InGaZnO4 with an amorphous structure, O atom (bonded to 2 In and 2 Zn; 3.19 Å from the defect) at an O vacancy holding one H (charge -1; as H on metal; the missing O was bonded to 2 In and 2 Zn; nearest metals In at 2.0 Å, Zn at 2.0 Å, In at 2.5 Å, Zn at 2.8 Å and Ga at 3.6 Å)
functional: HSE06 on r2SCAN geometries
remark: such values missed their lab check; a learned potential made the glass; it may ionize in a larger cell; metals trap two of the electrons, and in HSE06 such forms are almost never as stable as charge +1
¹⁷O quadrupole coupling C_Q (eQV_zz/h): -3.27 MHz